DFT results

| formula | symmetry | case | theory | result |
|---|---|---|---|---|
| Ti5NbSn2 | P-4m2 | 119Sn Mössbauer spectrum | r²SCAN | Sn Mössbauer shift δ (w.r.t. CaSnO3 or SnO2) 1.48 mm/s; Sn Mössbauer ΔE_Q 0.16 mm/s; EFG tensor eigenvalue V_zz for Sn -1.78 ×10²¹ V/m²; electric field gradient asymmetry η at the tin nucleus 0.57 |
| Sr2La2MgRuO8 | P4/mmm | - | r²SCAN | average Bader volume per Sr atom 15.8 Å³; average Bader volume per La atom 18.6 Å³; average Bader volume per Mg atom 4.0 Å³; average Bader volume per Ru atom 10.2 Å³; average Bader volume per O atom 13.3 Å³ |
| calcium vanadium platinum silicide (Ca2VPt3Si4) | P-4m2 | - | r²SCAN | magnetic moment 0.00 μ_B/atom |
| Co2GeS4 | Fd-3m | - | r²SCAN | average Bader volume per Co atom 9.6 Å³; average Bader volume per Ge atom 15.7 Å³; average Bader volume per S atom 20.0 Å³ |
| CsLiPuCl5 | C2/c | - | r2SCAN+U | abs(C_Q) for Li 0.023 MHz; max. NQR freq. (Li) 0.013 MHz |
| Y-Au compound YAu3 | Pmmn | - | r²SCAN | C44 43.7 GPa; C55 14.2 GPa; C66 28.0 GPa |
| barium lanthanum silver chloride (BaLaAgCl6) | P-31c | - | r2SCAN+rVV10 | minimum silver–chlorine bond distance d_min 2.75 Å; minimum lanthanum–chlorine bond distance d_min 2.79 Å; minimum barium–chlorine bond distance d_min 3.06 Å |
| EuSeO3 | Pnma | 151Eu Mössbauer parameters | r²SCAN | chemical isomer shift of europium with respect to EuF3 -13.5 mm/s; eQV_zz(Eu) -11.61 mm/s; EFG tensor eigenvalue V_zz for Eu -9.24 ×10²¹ V/m²; electric field gradient asymmetry η at the europium nucleus 0.26 |
| RbSb3Se5 | P21/c | - | r2SCAN+rVV10 | EFG tensor eigenvalue V_zz for Rb 3.05 ×10²¹ V/m²; electric field gradient asymmetry η at the rubidium nucleus 0.54; abs(C_Q) for Rb 9.84 MHz; max. NQR freq. (Rb) 5.16 MHz |
| Ba-Ag-Au compound Ba2Ag3Au | Fmmm | - | r²SCAN | shear modulus μ 16.9 GPa; Young's modulus (Y) 44.4 GPa; Poisson ratio 0.32; crystallographic density D_x 7.50 g cm⁻³; bulk modulus B 37.6 GPa; universal anisotropy factor A_U 0.36 |
| NaCu2ZrCl8 | P-1 | - | r2SCAN+rVV10 | Cu magnetic moment 0.36 Bohr magnetons |
| YPd2B | P6222 | - | r²SCAN | average QTAIM charge of Y 1.80 e; average QTAIM charge of Pd -0.85 e; average QTAIM charge of B -0.10 e |
| Ca-Au-Al compound CaAu6Al | P4/mmm | - | r²SCAN | optical absorption per unit volume of a small spherical particle in water between 400 and 700 nm 28 μm²/μm³; optical absorption per unit volume of a small spherical particle in water between 700 and 1350 nm 3.0 μm²/μm³ |
| Ba-Mg-Au-Zn compound BaMgAuZn2 | Imm2 | - | r²SCAN | plasma frequency 4.99 eV; rms electron group velocity at E_F 6.13 ×10⁵ m/s; interconnect figure of merit ρλ 13.3 ×10⁻¹⁶ Ω m²; ħω_p,min 4.61 eV; max. plasma freq. 5.28 eV; ρλ product along the best axis 11.9 ×10⁻¹⁶ Ω m² |
| palladium silicide (Pd3Si) | C2/m | - | r²SCAN | DOS at the Fermi level 0.15 per eV per atom |
| La-Ir-Ga compound La2Ir5Ga4 | Fmmm | - | r²SCAN | shear modulus μ 59.5 GPa; Young's modulus (Y) 158 GPa; Poisson ratio 0.33; crystallographic density D_x 12.2 g cm⁻³; bulk modulus B 149 GPa; universal anisotropy factor A_U 0.21 |